Computed values

Calculations on an O atom (bonded to 1 In and 2 Ga; 2.74 Å from the defect) at an O vacancy holding two H (charge 0; as two H on metals; the missing O was bonded to 2 In, 1 Ga and 1 Zn; nearest metals Ga at 1.8 Å, In at 2.2 Å, In at 2.3 Å, Zn at 2.3 Å and In at 3.6 Å) in amorphous InGaZnO4 (cooled at 270 K/ps) with r²SCAN (remark: not checked against measurements; a learned potential made the glass; with the core hole its sign may differ) yield an initial-state oxygen 1s core-electron binding energy minus its mean value in the film without defects of -0.30 eV and an initial-state contribution to the O 1s binding energy shift, referenced to the same atom with no defect present of 0.12 eV.